First-principles data

InNi$_{4}$La$_{2}$Si$_{3}$ [P$\bar{4}$m2], uniaxial strain ε = -1.5% along [100]
functional: DFT (r2SCAN)
c-axis length: 9.919 angstrom
crystallographic density D$_{x}$: 6.957 g/cm^3
mean distance to the closest neighbouring atom: 2.542 angstrom
shortest La nearest-neighbour distance: 3.124 angstrom
d$_{max}$ from La to its first coordination shell: 3.526 angstrom
average strain perpendicular to the loading direction: 0.478 %

chromium nitride (CrN) [I4/mmm], uniaxial strain ε = -2% along [100]
functional: DFT-PBEsol
c-axis length: 4.064 angstrom
crystallographic density D$_{x}$: 6.550 g/cm^3
mean distance to the closest neighbouring atom: 2.030 angstrom
shortest Cr nearest-neighbour distance: 2.030 angstrom
d$_{max}$ from Cr to its first coordination shell: 2.032 angstrom
average strain perpendicular to the loading direction: 0.575 %
experiment: unstrained CrN (fcc, Fm-3m): density = 6.12 g/cm³